Computed values

formula	case	functional	remark	shift of the vacuum level from the unmodified surface (against the potential deep in the slab) [eV]
Ge(100)-(2×1) with mixed OH/H termination (one OH and one H on every dimer, all OH on a common side of the row) in which 0.8 OH/nm² have been swapped for Cl	lateral cell area of 1.28 nm²	HSE06//r²SCAN+rVV10	r2SCAN+rVV10 missed its lab check on level shifts	0.29
H-saturated diamond(100)-(2×1) (one H per dimer atom) bearing 3.0 adsorbed HF per nm²	lateral cell area of 1.01 nm²	rev-vdW-DF2//r²SCAN+rVV10	a rebuilt layer, which a real surface needn't reach; r2SCAN+rVV10 missed its lab check on level shifts	0.75
tetragonal SrTiO₃(001) surface with TiO₂ termination, bare to begin with, plus 2.5 adsorbed HBr per nm²	lateral cell area of 1.21 nm²	rev-vdW-DF2//r²SCAN+rVV10	a rebuilt layer, which a real surface needn't reach	0.96
β-Si₃N₄ (101̄0) facet taken from the bare state to a loading of 1.5 adsorbed HBr per nm²	lateral cell area of 1.32 nm²	rev-vdW-DF2//r²SCAN+rVV10	a rebuilt layer, which a real surface needn't reach	-0.45
initially bare m-WO₃(001) after substitution of 1.8 O/nm² by 2 Cl per O removed	lateral cell area of 1.08 nm²	r²SCAN+rVV10	-	0.38
GaN(0001) with three F for every four top Ga atoms, after adsorption of 3.8 HF per nm²	lateral cell area of 1.05 nm²	HSE06//r²SCAN+rVV10	a rebuilt layer, which a real surface needn't reach; the polar slab has an unscreened field	-0.72
surface obtained from clean α-Al₂O₃(11̄02) by exchanging 6.6 O/nm² for 2 Cl apiece	lateral cell area of 1.22 nm²	rev-vdW-DF2//r²SCAN+rVV10	a rebuilt layer, which a real surface needn't reach	2.17
α-quartz SiO2(10-10) with 7.6 vicinal silanols per nm², after adsorbing 6.1 HF per nm²	lateral cell area of 1.31 nm²	rev-vdW-DF2//r²SCAN+rVV10	-	0.19